Calculated properties

Within transition-state theory on rev-vdW-DF2//r2SCAN+rVV10, bis(cyclopentadienyl)dihydridomolybdenum adsorbed on a full inhibitor layer of acetic acid (bound by AcOH → C2H3O* + O* + ½ H2; 3.9 per nm²) on clean Mo(110) (1.54 nm² cell) (remark: not checked against measurements; with estimated vibrations) is found to have an E_a(molecular desorption, 250 °C) in the Arrhenius rate law of 0.59 eV, a log10 k_des (k_des in s⁻¹) for desorption of the intact molecule at 150 °C of 10.0, a log10 k_des (k_des in s⁻¹) for desorption of the intact molecule at 250 °C of 11.3 and a log10 k_des (k_des in s⁻¹) for desorption of the intact molecule at 350 °C of 12.2. MoF6 adsorbed on clean Ru(10-10) (0.92 nm² cell) was studied in transition-state theory on optB88-vdW//r2SCAN+rVV10 (remark: not checked against measurements; its electronic state is in doubt; r2SCAN+rVV10's magnetism here may be an artefact), where its E_a(molecular desorption, 250 °C) in the Arrhenius rate law equals 2.74 eV, its log10 k_des (k_des in s⁻¹) for desorption of the intact molecule at 150 °C equals -15.0, its log10 k_des (k_des in s⁻¹) for desorption of the intact molecule at 250 °C equals -8.8, its log10 k_des (k_des in s⁻¹) for desorption of the intact molecule at 350 °C equals -4.6 and its log10 k_des (k_des in s⁻¹) for desorption of the intact molecule at 450 °C equals -1.5. H2O adsorbed on a full inhibitor layer of butylamine (bound by BuNH2 → C4H10N* + ½ H2; 6.1 per nm²) on bare W(110) (1.48 nm² cell) was studied in transition-state theory on r2SCAN+rVV10 (remark: this method missed its lab check on layers' densities and losses), where its E_a(molecular desorption, 250 °C) in the Arrhenius rate law equals 0.00 eV, its log10 of the prefactor of molecular desorption in s⁻¹ at 250 °C equals 12.7, its log10 k_des (k_des in s⁻¹) for desorption of the intact molecule at 150 °C equals 12.6, its log10 k_des (k_des in s⁻¹) for desorption of the intact molecule at 250 °C equals 12.7, its log10 k_des (k_des in s⁻¹) for desorption of the intact molecule at 350 °C equals 12.6 and its log10 k_des (k_des in s⁻¹) for desorption of the intact molecule at 450 °C equals 12.6. Bis(cyclopentadienyl)nickel adsorbed on a full inhibitor layer of (dimethylamino)trimethylsilane (bound by SiMe3(NMe2) + H* → SiC3H9* + C2H7N; 2.8 per nm²) on a-SiO2 (4.1 OH/nm²) (1.45 nm² cell) was studied in transition-state theory on HSE06-D3(BJ)//r2SCAN+rVV10 (remark: not checked against measurements; one patch of a glass that a learned potential made; the slab has a lower form; with estimated vibrations), where its E_a(molecular desorption, 250 °C) in the Arrhenius rate law equals 0.47 eV, its log10 k_des (k_des in s⁻¹) for desorption of the intact molecule at 150 °C equals 10.6, its log10 k_des (k_des in s⁻¹) for desorption of the intact molecule at 250 °C equals 11.7 and its log10 k_des (k_des in s⁻¹) for desorption of the intact molecule at 350 °C equals 12.4. GaCl3 adsorbed on a full inhibitor layer of butanethiol (bound by BuSH → C4H9S* + ½ H2; 5.6 per nm²), less one molecule per cell, on TiN(100) (clean surface) (1.78 nm² cell) was studied in transition-state theory on optB88-vdW//r2SCAN+rVV10 (remark: not checked against measurements; the reference layer relaxed to a lower form; with estimated vibrations), where its E_a(molecular desorption, 250 °C) in the Arrhenius rate law equals 0.48 eV, its log10 k_des (k_des in s⁻¹) for desorption of the intact molecule at 150 °C equals 10.4, its log10 k_des (k_des in s⁻¹) for desorption of the intact molecule at 250 °C equals 11.6 and its log10 k_des (k_des in s⁻¹) for desorption of the intact molecule at 350 °C equals 12.3. MoCl5 adsorbed on a full inhibitor layer of butanal (bound by butanal → C4H7O* + ½ H2; 5.4 per nm²), less one molecule per cell, on clean Pt(111) (1.67 nm² cell) was studied in transition-state theory on optB88-vdW//r2SCAN+rVV10 (remark: not checked against measurements; it binds more strongly between the inhibitors; rates may be too high at low temperature; the adsorbed precursor is ionized, so this holds only at about one per cell; the reference layer relaxed to a lower form; with estimated vibrations), where its E_a(molecular desorption, 400 °C) in the Arrhenius rate law equals 0.83 eV, its log10 k_des (k_des in s⁻¹) for desorption of the intact molecule at 250 °C equals 8.9, its log10 k_des (k_des in s⁻¹) for desorption of the intact molecule at 400 °C equals 10.7 and its log10 k_des (k_des in s⁻¹) for desorption of the intact molecule at 550 °C equals 11.8. Within transition-state theory on optB88-vdW//r2SCAN+rVV10, tricarbonyl(trimethylenemethane)ruthenium adsorbed on a full inhibitor layer of aniline (bound by aniline → C6H6N* + ½ H2; 3.0 per nm²), less one molecule per cell, on clean Rh(111) (0.99 nm² cell) (remark: not checked against measurements; its electronic state is in doubt; r2SCAN+rVV10's magnetism here may be an artefact; with estimated vibrations) is found to have an E_a(molecular desorption, 250 °C) in the Arrhenius rate law of 0.75 eV, a log10 k_des (k_des in s⁻¹) for desorption of the intact molecule at 150 °C of 8.7, a log10 k_des (k_des in s⁻¹) for desorption of the intact molecule at 250 °C of 10.4 and a log10 k_des (k_des in s⁻¹) for desorption of the intact molecule at 350 °C of 11.5. Tetrakis(dimethylamido)hafnium adsorbed on a full inhibitor layer of benzoic acid (bound by PhCOOH + OH* → C7H5O2* + H2O; 5.0 per nm²), less one molecule per cell, on a-HfO2 (6.7 OH/nm²) (1.19 nm² cell) was studied in transition-state theory on optB88-vdW//r2SCAN+rVV10 (remark: not checked against measurements; one patch of a glass that a learned potential made; with estimated vibrations), where its E_a(molecular desorption, 250 °C) in the Arrhenius rate law equals 0.88 eV, its log10 k_des (k_des in s⁻¹) for desorption of the intact molecule at 150 °C equals 8.6, its log10 k_des (k_des in s⁻¹) for desorption of the intact molecule at 250 °C equals 10.6 and its log10 k_des (k_des in s⁻¹) for desorption of the intact molecule at 350 °C equals 12.0. HfCl4 adsorbed on a full inhibitor layer of (dimethylamino)trimethylsilane (bound by SiMe3(NMe2) + H* → SiC3H9* + C2H7N; 2.3 per nm²), less one molecule per cell, on hydroxylated rutile SnO2(110), with 4.7 terminal OH and 4.7 bridging OH per nm² (1.29 nm² cell) was studied in transition-state theory on optB88-vdW//r2SCAN+rVV10 (remark: not checked against measurements; sensitive to the slab's thickness; with estimated vibrations), where its E_a(molecular desorption, 250 °C) in the Arrhenius rate law equals 1.72 eV, its log10 k_des (k_des in s⁻¹) for desorption of the intact molecule at 150 °C equals -2.5, its log10 k_des (k_des in s⁻¹) for desorption of the intact molecule at 250 °C equals 1.4 and its log10 k_des (k_des in s⁻¹) for desorption of the intact molecule at 350 °C equals 4.1. Within transition-state theory on r2SCAN+rVV10, tetrakis(dimethylamido)hafnium adsorbed on a full inhibitor layer of aniline (bound by aniline → aniline*; 0.9 per nm²) on amorphous Al2O3 bearing 7.2 fluorine atoms per square nanometer (1.11 nm² cell) (remark: not checked against measurements; one patch of a glass that a learned potential made; the slab has a lower form; with estimated vibrations) is found to have an E_a(molecular desorption, 250 °C) in the Arrhenius rate law of 1.61 eV, a log10 of the prefactor of molecular desorption in s⁻¹ at 250 °C of 21.7, a log10 k_des (k_des in s⁻¹) for desorption of the intact molecule at 150 °C of 2.5, a log10 k_des (k_des in s⁻¹) for desorption of the intact molecule at 250 °C of 6.2 and a log10 k_des (k_des in s⁻¹) for desorption of the intact molecule at 350 °C of 8.7. Within transition-state theory on HSE06-D3(BJ)//r2SCAN+rVV10, tetrakis(dimethylamido)hafnium adsorbed on a full inhibitor layer of phenol (bound by phenol → C6H5O* + H*; 1.7 per nm²), less one molecule per cell, on a-Si3N4 with 4.3 NH2/nm² and 4.3 NH/nm² (1.16 nm² cell) (remark: not checked against measurements; one patch of a glass that a learned potential made; the slab has a lower form; with estimated vibrations) is found to have an E_a(molecular desorption, 250 °C) in the Arrhenius rate law of 1.22 eV, a log10 k_des (k_des in s⁻¹) for desorption of the intact molecule at 150 °C of 8.4, a log10 k_des (k_des in s⁻¹) for desorption of the intact molecule at 250 °C of 11.2 and a log10 k_des (k_des in s⁻¹) for desorption of the intact molecule at 350 °C of 13.1. Bis(ethylcyclopentadienyl)ruthenium adsorbed on a full inhibitor layer of acetic acid (bound by AcOH + OH* → C2H3O2* + H2O; 3.8 per nm²) on OH-terminated disordered RuO2 layer on Ru(0001) at 3.8 OH/nm², modelling native ruthenium oxide (1.57 nm² cell) was studied in transition-state theory on r2SCAN+rVV10 (remark: not checked against measurements; one patch of a glass that a learned potential made; with estimated vibrations), where its E_a(molecular desorption, 250 °C) in the Arrhenius rate law equals 1.08 eV, its log10 of the prefactor of molecular desorption in s⁻¹ at 250 °C equals 18.2, its log10 k_des (k_des in s⁻¹) for desorption of the intact molecule at 150 °C equals 5.4, its log10 k_des (k_des in s⁻¹) for desorption of the intact molecule at 250 °C equals 7.8 and its log10 k_des (k_des in s⁻¹) for desorption of the intact molecule at 350 °C equals 9.5. Within transition-state theory on optB88-vdW//r2SCAN+rVV10, MoO2Cl2 adsorbed on a full inhibitor layer of butanethiol (bound by BuSH → C4H9S* + ½ H2; 5.7 per nm²) on bare Ir(111) (1.59 nm² cell) (remark: not checked against measurements; with estimated vibrations) is found to have an E_a(molecular desorption, 400 °C) in the Arrhenius rate law of 0.55 eV, a log10 k_des (k_des in s⁻¹) for desorption of the intact molecule at 250 °C of 11.1, a log10 k_des (k_des in s⁻¹) for desorption of the intact molecule at 400 °C of 12.3 and a log10 k_des (k_des in s⁻¹) for desorption of the intact molecule at 550 °C of 13.0. Within transition-state theory on optB88-vdW//r2SCAN+rVV10, bis(ethylcyclopentadienyl)ruthenium adsorbed on hydroxylated hexagonal La2O3(0001) (10.0 OH/nm²) (1.20 nm² cell) (remark: not checked against measurements; the slab has a lower form; the surface has many forms, and lower ones may exist) is found to have an E_a(molecular desorption, 250 °C) in the Arrhenius rate law of 0.98 eV, a log10 k_des (k_des in s⁻¹) for desorption of the intact molecule at 150 °C of 6.0, a log10 k_des (k_des in s⁻¹) for desorption of the intact molecule at 250 °C of 8.2, a log10 k_des (k_des in s⁻¹) for desorption of the intact molecule at 350 °C of 9.7 and a log10 k_des (k_des in s⁻¹) for desorption of the intact molecule at 450 °C of 10.8.